Calculated properties

formula	space group	system	functional	remark	calculated energy gap [eV]	expt.
CaInGe	P6₃/mmc	-	HSE06	-	0.00	-
BaSrCa2As2O	I4mm	-	PBEsol	-	0.65	-
NbOClBr₂	C2	-	HSE06+D3(BJ)	-	3.20	-
BeHg4S4Se	R3m	-	HSE06	-	0.44	-
germanium ditelluride	P4₁2₁2	-	HSE06	-	1.09	GeTe2 (phase not stated): optical gap = 0.82 eV (film, annealed at 100 °C, partly crystallised, Tauc plot)
LiVSeS₂	Cm	-	M11	-	6.30	-
Tl2Au2Se3S	Amm2	-1.2% uniaxial strain along [010]	HSE06	doubtful	0.43	-
Ni₃Co₄Ge₂	P-3m1	-	r2SCAN	-	0.00	-
Cd₂Zn₄S₃Se₃	P3m1	-	DD-PBE0	-	1.80	-
CsLiZrF₆	P312	-	DSH	-	13.20	-
NbWRu6Si4	I4/mmm	+1% uniaxial strain along [001]	PBEsol	-	0.00	-
Cd₆BeS₇	R3m	-	AM05	-	1.26	-
CrCo₄	I4/m	-	PBEsol+DMFT	-	0.00	-
TiMoSi2	Immm	-	HSE12+SOC	-	0.00	-
ZrPtGe	F-43m	P = 3 GPa	DD-r2SCANH	-	1.62	-
SrAu	R-3m	-	HISS+SOC	-	0.00	-